Task: estimate the r²SCAN result for the Ba–H complex (Ba_Hf–H_i) in monoclinic HfO2 in P21/c (charge -1, C1 symmetry, local vibrational mode: the 2nd highest of 2, a bend or wag of H across its bond to O).
Answer: fractional contribution of the defect's hydrogen atom to the kinetic energy of the mode 0.89 and fraction of the mode's kinetic energy on one O atom 0.97 Å from the defect H atom 0.06